At the transition-state theory on PBE0-D3(BJ) on r2SCAN+rVV10 geometries level, one Ar atom in SiO$_{2}$ in non-crystalline form (remark: not checked against measurements; a learned potential made the glass; uncertain by an order of magnitude or more) shows a log10 of the permeability in mol/(m s Pa) (dilute gas, 25 °C, median over 5 cells) of -34.8, a log10 of the permeability in mol/(m s Pa) (dilute gas, 200 °C, median over 5 cells) of -27.1, a log10 of the permeability in mol/(m s Pa) (dilute gas, 400 °C, median over 5 cells) of -23.2 and a log10 of the permeability in mol/(m s Pa) (dilute gas, 900 °C, median over 5 cells) of -19.3.